{"formula": "La₂O₃(0001) (hexagonal, hydroxylated, 10.0 OH/nm²)", "case": "tetrakis(dimethylamido)hafnium adsorbed, 1.20 nm² periodic slab model", "xc": "transition-state theory on HSE06-D3(BJ)//r²SCAN+rVV10", "remark": "not checked against measurements; includes a rearrangement of the surface; the slab has a lower form; the surface has many forms, and lower ones may exist", "activation energy of non-dissociative desorption at 250 °C (Arrhenius) [eV]": 2.16, "log10 of the rate constant for non-dissociative desorption in s⁻¹ at 150 °C": -0.9, "log10 of the rate constant for non-dissociative desorption in s⁻¹ at 250 °C": 4.0, "log10 of the rate constant for non-dissociative desorption in s⁻¹ at 350 °C": 7.4, "log10 of the rate constant for non-dissociative desorption in s⁻¹ at 450 °C": 9.8}
{"formula": "bare Ru(101̄0) slab", "case": "reaction Ru(EtCp)2 → Ru(EtCp)* + EtCp* (Ru(EtCp)2 = bis(ethylcyclopentadienyl)ruthenium), 10 Pa gas pressure, 0.92 nm² cell", "xc": "transition-state theory on rev-vdW-DF2//r²SCAN+rVV10", "remark": "this method missed its lab check on sticking probabilities; a higher saddle may lie on the way; crowded by its periodic images; its electronic state is in doubt; r2SCAN+rVV10's magnetism here may be an artefact; the adsorbed molecule has a nearly broken bond; the saddle may be that of another motion; with estimated vibrations", "log10 of the forward rate constant from the adsorbed state (s⁻¹) at 250 °C": 5.5}
{"formula": "bare TiN(100)", "case": "reaction MoCl5 → MoCl4* + Cl* at a full inhibitor layer of 1,2-ethanedithiol (bound by ethanedithiol → C2H5S2* + ½ H2; 3.4 per nm²), 1.78 nm² cell", "xc": "r²SCAN+rVV10", "remark": "other bonds change too; the inhibitors move aside, over an unknown barrier; the reference layer relaxed to a lower form", "Bader net atomic charge of the reacting Ti at the saddle point [e]": 1.97, "Bader net atomic charge of the reacting Mo at the saddle point [e]": 1.70, "Bader net atomic charge of the reacting Cl at the saddle point [e]": -0.65}
{"formula": "pair of bare Cu(111) and, as its reference, amorphous SiO₂ with 4.1 OH/nm²", "case": "initial uptake of bis(hexafluoroacetylacetonato)copper with no inhibitor, precursor partial pressure 10 Pa", "xc": "transition-state theory on r²SCAN+rVV10 (no better than guessing on published processes)", "remark": "this method missed its lab check on sticking probabilities; first steps on ideal surfaces, not a film's selectivity; one patch of a glass that a learned potential made; the limits are for a further step that takes 1 s or no time; the slab has a lower form; this approach missed its lab check on selectivity; uptake on Cu(111) may be too high", "lower estimate of log10 of the relative uptake rate, Cu(111) vs. SiO₂, at T = 150 °C": 0.0, "upper bound of log_10(r_Cu(111)/r_SiO₂), r = uptake rate, at 150 °C": 3.2}
{"formula": "W native oxide, modeled as a-WO₃ with 4.1 OH/nm²", "case": "reaction O-H* + MoO2Cl2 → O-MoO2Cl* + HCl at a full inhibitor layer of 3-hexyne (bound by hexyne + H* → C6H11*; 2.7 per nm²), less one molecule per cell,, 1.46 nm² periodic slab model", "xc": "r²SCAN+rVV10", "remark": "not checked against measurements; one patch of a glass that a learned potential made; the top may be a constrained point on the way into the layer", "ETS relative to the separated reactants [eV]": -0.16, "ΔE‡ (from the adsorbed state) [eV]": 0.48, "inhibitor-induced shift in transition-state energy (inhibited minus uninhibited surface, each at its best site) [eV]": 0.13}
{"formula": "a-HfO₂ with a surface OH coverage of 6.7 per nm²", "case": "reaction [C6H4FN]H* + Hf(NMe2)4 → [C6H4FN]Hf(NMe2)3* + HNMe2 (Hf(NMe2)4 = tetrakis(dimethylamido)hafnium) at a full inhibitor layer of FC6H4NH2 (bound by FC6H4NH2 + OH* → C6H5NF* + H2O; 3.3 per nm²), 1.19 nm² periodic slab model", "xc": "r²SCAN+rVV10", "remark": "an unconfirmed saddle; one patch of a glass that a learned potential made; other bonds change too", "shorter active H-N distance in the transition state [angstrom]": 1.22, "TS H···N distance, longer reacting contact [angstrom]": 1.40, "shorter active Hf-N distance in the transition state [angstrom]": 2.24, "TS Hf···N distance, longer reacting contact [angstrom]": 3.66}
{"formula": "amorphous Si₃N₄, surface groups: 4.3 NH₂/nm² + 4.3 NH/nm²", "case": "reaction [C6H5O]* + Hf(NMe2)4 → NMe2* + [C6H5O]Hf(NMe2)3 (Hf(NMe2)4 = tetrakis(dimethylamido)hafnium) at a full inhibitor layer of phenol (bound by phenol → C6H5O* + H*; 1.7 per nm²), less one molecule per cell,, 1.16 nm² periodic slab model", "xc": "r²SCAN+rVV10", "remark": "not checked against measurements; from a constrained structure, not a true saddle; its edge-sharing tetrahedra may be unusually reactive; one patch of a glass that a learned potential made; the slab has a lower form", "ETS relative to the separated reactants [eV]": 0.16, "ΔE‡ (from the adsorbed state) [eV]": 1.29}
{"formula": "bare W(110)", "case": "reaction [C4H9S]* + Mo(NtBu)2(NMe2)2 → NMe2* + [C4H9S]Mo(NtBu)2(NMe2) (Mo(NtBu)2(NMe2)2 = bis(tert-butylimido)bis(dimethylamido)molybdenum) at a full inhibitor layer of butanethiol (bound by BuSH → C4H9S* + ½ H2; 6.1 per nm²), less one molecule per cell,, 1.48 nm² cell, gas at 10 Pa", "xc": "transition-state theory on optB88-vdW//r²SCAN+rVV10", "remark": "not checked against measurements; from a constrained structure, not a true saddle; the final products' energy is unknown; the reference layer relaxed to a lower form; with estimated vibrations", "log10(r_net / s⁻¹) per site at 150 °C, competing reactions neglected": -83.5, "log10(r_net / s⁻¹) per site at 250 °C, competing reactions neglected": -68.8, "log10(r_net / s⁻¹) per site at 350 °C, competing reactions neglected": -58.8}
{"formula": "bare Cu(111) slab", "case": "bis(hexafluoroacetylacetonato)copper adsorbed on a full inhibitor layer of aniline (bound by aniline → C6H6N* + ½ H2; 5.4 per nm²), less one molecule per cell,, 1.48 nm² periodic slab model", "xc": "r²SCAN+rVV10", "remark": "not checked against measurements; crowded by its periodic images", "ΔE_ads for the molecularly adsorbed state (negative = stable) [eV]": -0.96}
{"formula": "methylated amorphous SiO2 (a model of SiOCH), with 2.8 Si-CH3 and 1.4 OH per nm²", "case": "reaction O-[C3H9Si]* + Cu(hfac)2 → O-Cu(hfac)* + [C3H9Si]hfac (Cu(hfac)2 = bis(hexafluoroacetylacetonato)copper) at a full inhibitor layer of (dimethylamino)trimethylsilane (bound by SiMe3(NMe2) + H* → SiC3H9* + C2H7N; 0.7 per nm²), 1.45 nm² cell", "xc": "HSE06-D3(BJ)//r²SCAN+rVV10", "remark": "not checked against measurements; one patch of a glass that a learned potential made; the slab may have a lower form", "E(adsorbed products) − E(separated reactants) [eV]": 0.32, "ΔE_rxn (separated reactants → separated products) [eV]": 1.32}
{"formula": "model ruthenium native oxide, disordered RuO₂ on Ru(0001), OH density 3.8 per nm²", "case": "reaction Ru(chd)(CO)3 → Ru(chd)(CO)2* + CO* (Ru(chd)(CO)3 = tricarbonyl(1,3-cyclohexadiene)ruthenium), 10 Pa gas pressure, 1.57 nm² cell", "xc": "transition-state theory on rev-vdW-DF2//r²SCAN+rVV10", "remark": "this method missed its lab check on sticking probabilities; a lower, reacted state exists; its electronic state is in doubt; one patch of a glass that a learned potential made; with estimated vibrations", "log10 of the forward rate constant from the adsorbed state (s⁻¹) at 250 °C": 2.8}
{"formula": "a-Al₂O₃ with a surface OH coverage of 7.2 per nm²", "case": "reaction C10H23OSi* + H2 → C10H24OSi + H* at a full inhibitor layer of (dimethylamino)dimethyl(octyl)silane (bound by SiMe2(nOct)(NMe2) + H* → SiC10H23* + C2H7N; 2.7 per nm²), 1.11 nm² periodic slab model", "xc": "rev-vdW-DF2//r²SCAN+rVV10", "remark": "r2SCAN+rVV10 missed its lab check on layers' densities and losses; crowded by its periodic images; one patch of a glass that a learned potential made; the slab has a lower form", "ETS relative to the separated reactants [eV]": 1.65}
{"formula": "Si₀.₅Ge₀.₅(100)-(2×1):Cl (1 Cl per dimer atom)", "case": "reaction Cl* + PH2(tBu) → H* + PH(tBu)Cl (PH2(tBu) = (tert-butyl)phosphine), 10 Pa gas pressure, 1.22 nm² cell", "xc": "transition-state theory on r²SCAN+rVV10", "remark": "this method missed its lab check on sticking probabilities; a lower path may exist; a lower, reacted state exists; one random arrangement of the alloy; with estimated vibrations", "log10 of the first-order pre-exponential factor for reaction of the adsorbed species in s⁻¹ at 250 °C": 13.4, "log10 of the forward rate constant from the adsorbed state (s⁻¹) at 250 °C": -7.4}
{"formula": "Si(100)-(2×1), with one H on each dimer atom, carrying the product of Si-H* + Ru(C6H6)(chd) → Si-Ru(C6H6)(chd·H)*", "case": "reaction Ru(C6H6)(chd·H)* + H2 → RuH(C6H6)* + chd·H2, 1.18 nm² periodic slab model", "xc": "ωB97M-V//r²SCAN+rVV10", "remark": "not checked against measurements; the gaseous product is hardly bound there", "E(adsorbed products) − E(separated reactants) [eV]": 0.56}
{"formula": "bare WC(0001), W-terminated", "case": "reaction C4H12NSi* → CH3* + C3H9NSi* at a full inhibitor layer of (dimethylamino)trimethylsilane (bound by SiMe3(NMe2) → SiC4H12N* + CH3*; 1.1 per nm²), 0.88 nm² periodic slab model", "xc": "r²SCAN+rVV10", "remark": "this method missed its lab check on layers' densities and losses", "activation energy barrier [eV]": 0.99}
{"formula": "amorphous MoO₃, OH coverage 4.1 nm⁻² (native MoOx model)", "case": "reaction [C5H4N]H* + Ru(EtCp)2 → [C5H4N]Ru(EtCp)* + EtCpH (Ru(EtCp)2 = bis(ethylcyclopentadienyl)ruthenium) at a full inhibitor layer of pyridine (bound by pyridine → C5H4N* + H*; 2.0 per nm²), less one molecule per cell,, 10 Pa gas pressure, 1.46 nm² cell", "xc": "transition-state theory on HSE06-D3(BJ)//r²SCAN+rVV10", "remark": "not checked against measurements; a structure isn't fully relaxed; from a constrained structure, not a true saddle; one patch of a glass that a learned potential made; with estimated vibrations", "log10 of the forward rate constant from the adsorbed state (s⁻¹) at 250 °C": -20.5}
{"formula": "hydroxylated rutile SnO₂(110) with terminal and bridging OH at 4.7 and 4.7 per nm² respectively", "case": "bis(ethylcyclopentadienyl)ruthenium adsorbed, 1.29 nm² periodic slab model", "xc": "transition-state theory on rev-vdW-DF2//r²SCAN+rVV10", "remark": "not checked against measurements; an electron probably moves on adsorption; sensitive to the slab's thickness", "activation energy of non-dissociative desorption at 250 °C (Arrhenius) [eV]": 0.73, "log10 of the rate constant for non-dissociative desorption in s⁻¹ at 150 °C": 8.6, "log10 of the rate constant for non-dissociative desorption in s⁻¹ at 250 °C": 10.3, "log10 of the rate constant for non-dissociative desorption in s⁻¹ at 350 °C": 11.4, "log10 of the rate constant for non-dissociative desorption in s⁻¹ at 450 °C": 12.2}
{"formula": "bare Mo(110) slab", "case": "reaction [C6H6N]* + Si(OH)(OtBu)3 → OH* + [C6H6N]Si(OtBu)3* (Si(OH)(OtBu)3 = tris(tert-butoxy)(hydroxy)silane) at a full inhibitor layer of aniline (bound by aniline → C6H6N* + ½ H2; 2.6 per nm²), less one molecule per cell,, 1.54 nm² periodic slab model", "xc": "optB88-vdW//r²SCAN+rVV10", "remark": "not checked against measurements", "ETS relative to the separated reactants [eV]": -0.13, "ΔE‡ (from the adsorbed state) [eV]": 1.45, "E(adsorbed products) − E(separated reactants) [eV]": -1.35}
{"formula": "OH-terminated wz-CoO(0001), 5.7 bridge-bonded OH per nm², a model for cobalt's native oxide", "case": "reaction Ru(EtCp)2 → C14H17Ru* + H* (by C-H scission, and then H2O leaves to the gas; Ru(EtCp)2 = bis(ethylcyclopentadienyl)ruthenium) at a full inhibitor layer of (dimethylamino)trimethylsilane (bound by SiMe3(NMe2) + H* → SiC3H9* + C2H7N; 2.8 per nm²), 1.40 nm² periodic slab model", "xc": "rev-vdW-DF2//r²SCAN+rVV10", "remark": "not checked against measurements; from a constrained structure, not a true saddle; the highest top is that of the by-product's leaving; the true top may be higher; this method nearly closes the oxide's gap", "ETS relative to the separated reactants [eV]": 2.37, "ΔE‡ (from the adsorbed state) [eV]": 2.92, "energy of an earlier top, at which the bonds change (relative to the separated reactants) [eV]": 1.99}
{"formula": "bare cubic TaN(100), distorted", "case": "reaction [C2H6N]* + HfCl4 → Cl* + [C2H6N]HfCl3 at a full inhibitor layer of bis(dimethylamino)dimethylsilane (bound by SiMe2(NMe2)2 → SiC4H12N* + C2H6N*; 1.3 per nm²), 1.54 nm² cell", "xc": "rev-vdW-DF2//r²SCAN+rVV10", "remark": "not checked against measurements; its electronic state is in doubt; the ideal slab's distortion is peculiar to this cell", "ΔE_rxn (separated reactants → separated products) [eV]": -0.33}
{"formula": "AlN(0001), with NH2 on three in four of the top Al atoms and NH3 on the rest, carrying the product of N-H* + Ru(acac)2(CO)2 → N-Ru(acac)(CO)2* + Hacac", "case": "H2 adsorbed, 1.00 nm² periodic slab model", "xc": "ωB97M-V//r²SCAN+rVV10", "remark": "not checked against measurements; the polar slab has an unscreened field; the precursor's own reaction is doubtful", "ΔE_ads for the molecularly adsorbed state (negative = stable) [eV]": -0.10}